According to PBEsol, ordered Sn$_{0.5}$Ge$_{3.5}$C (space group I-4m2, no. 119) (uniaxial strain ∥ [100]: +1.5%) (remark: doubtful) has a D(E) averaged from about 0.2 eV below to about 0.2 eV above E$_F$ of 0.174 states/eV per atom. At the r2SCAN level, tetragonal YC$_2$ (uniaxial strain ∥ [110]: +2%) shows a D(E) averaged from about 0.2 eV below to about 0.2 eV above E$_F$ of 0.245 states/eV per atom, an average band velocity magnitude at E$_F$ of 9.526 10⁵ m/s, an E(ε) − E(0) of 3.291 meV per atom and an applied uniaxial stress (σ > 0 for tension) of 3.738 GPa.